DFT results

## TiVMn3Sn (P3m1)
r2SCAN results
net spin moment: 0.90 μB/atom

## gadolinium orthoaluminate perovskite
r2SCAN results
net spin moment: 0.00 μB/atom

## FeO4Os (I41md)
r²SCAN+U results
net spin moment: 0.00 μB/atom

## Au2InScSnTh (P3m1)
r2SCAN results
net spin moment: 0.00 μB/atom

## Al2B4CoCr4 (Immm)
r2SCAN results
remark: the magnetic order is undecided
net spin moment: 0.00 μB/atom

## Pd7In5 (Immm)
r2SCAN results
net spin moment: 0.00 μB/atom

## Zn3In2N4 (R-3m)
r2SCAN results
net spin moment: 0.00 μB/atom

## Cr4O7 (P-1)
r2SCAN results
net spin moment: 0.91 μB/atom

## Fe3Rh4 (R-3)
r2SCAN results
net spin moment: 2.02 μB/atom

## CaCdO3TeV (P1)
r2SCAN results
remark: the magnetic order is undecided
net spin moment: 0.14 μB/atom

## ZnCo2HfO6 (P21)
r²SCAN+U results
net spin moment: 0.00 μB/atom

## KSb (P21/c)
LAK results
net spin moment: 0.00 μB/atom

## CdZr2O2 (I4/mmm)
r2SCAN results
net spin moment: 0.00 μB/atom

## Zn7FeScO10 (R3m)
r²SCAN+U results
net spin moment: 0.00 μB/atom

## Ba2F7Mn (C2/m)
r²SCAN+U results
net spin moment: 0.00 μB/atom

## CoF7Sn (P21)
r²SCAN+U+rVV10 results
net spin moment: 0.00 μB/atom

## monoclinic As2Se3 (P21/c)
r²SCAN+D4 results
net spin moment: 0.00 μB/atom

## CoPd2Zn3 (P4/mmm)
PBEsol results
net spin moment: 0.00 μB/atom

## BaO6PdSc2 (C2/m)
r2SCAN results
net spin moment: 0.00 μB/atom

## NiAl5O6(OH)6 (Pmn21)
r²SCAN+U results
remark: the magnetic order is undecided
net spin moment: 0.04 μB/atom

## Ge3Mg5Sr (P63/m)
r2SCAN results
net spin moment: 0.00 μB/atom

## Cu2Ni5O8 (P4/mnc)
r²SCAN+U results
net spin moment: 0.00 μB/atom

## Hf2NbFe (Imm2)
r2SCAN results
net spin moment: 0.00 μB/atom

## FeLa2Te4 (P21/m)
r²SCAN+rVV10 results
remark: the magnetic order is undecided
net spin moment: 0.42 μB/atom

## Rh4Sb3As (Pm)
r2SCAN results
net spin moment: 0.00 μB/atom

## VMoI6 (P42/m)
r²SCAN+U+rVV10 results
net spin moment: 0.00 μB/atom

## Al4As2Se3 (P42/mcm)
r²SCAN+rVV10 results
net spin moment: 0.00 μB/atom

## AgOPt3 (R-3m)
r2SCAN results
remark: the magnetic order is undecided
net spin moment: 0.00 μB/atom

## In5KS8 (C2/m)
r2SCAN results
net spin moment: 0.00 μB/atom

## MnN5Zr3 (P4/m)
r2SCAN results
net spin moment: 0.00 μB/atom

## Bi2O3 (P42/m)
r2SCAN results
net spin moment: 0.00 μB/atom

## AlLiPt2 (P4/mmm)
r2SCAN results
net spin moment: 0.00 μB/atom